DFT results

| crystal | space group | system | functional | remark | density of states N(E) averaged over approximately EF ± 0.4 eV [states/eV per atom] |
|---|---|---|---|---|---|
| intermetallic RuNi2Pt2Pd | I-4m2, No. 119 | - | HSE12 | doubtful: the cells may be in different spin or electronic states, so their differences needn't come from the stated change | 0.338 |
| Ru4Zn2GaGe (ruthenium zinc gallium germanide) | P4/mmm, No. 123 | neutral vacancy on the germanium sublattice, 32 atoms/cell | hybrid DFT (HSE06) | - | 0.874 |